Compound  Space group  Case  observed  Method  Result
B2 FeCo  -  -  ordered moment = 3 μB (B2, for Fe, ordered alloy, approximate value, polarised neutron diffraction)  PBE  modulus of rigidity (Hill average) 89.02 GPa; modulus of elasticity (Hill average) 231.0 GPa; largest local magnetic moment (spin contribution) 2.769 μ_B; enthalpy of mixing ΔH_mix with respect to pure Im-3m iron and Im-3m cobalt -106.6 meV/atom; isotropic Poisson ratio (VRH) 0.298; polycrystalline longitudinal sound velocity 6.098 km/s
face-centered cubic Ru (111) surface  -  13.0-Å-thick slab  -  PBE  average DOS within approximately ±0.2 eV of the Fermi level 1.341 states/eV per atom
gamma-Ba4Ta2O9  P6_3/m, hexagonal  Mo substituting for Ta (Mo_Ta), substitution level 1/4  -  PBEsol  total spin magnetic moment of the cell 1 μ_B
ThAu2Al2  Cmme  Ag substituting for Au (5-fold site), 1 in 12  -  PBEsol  substitutional energy 1.18 eV
GeS2  P4_2/nmc, tetragonal  atomically thin sheet, 1L  -  PET-OMAD-S+D3(BJ) (machine-learned potential)  energy of cleavage 0.46 J/m2
intermetallic FePt2Ni5  P4/mmm, tetragonal  Pd substituting for Ni (Pd_Ni) (next to 8 Ni and 4 Pt), x_Pd = 10%  -  PBEsol  unit cell dimension a 5.179 Å; c-axis length 3.594 Å; average bond length at the dopant site (12 nearest neighbors) 2.613 Å; relative change in mean atomic volume 2.372 %
scandium aluminum bismuth oxide ScAl2BiO6  R3, rhombohedral  -  -  PBEsol  bulk modulus K 168 GPa
InAlPAs  R3m, rhombohedral  -  -  HSE06@PBE  calculated largest E_g near the Fermi energy 1.267 eV; calculated energy gap between occupied and unoccupied states 1.267 eV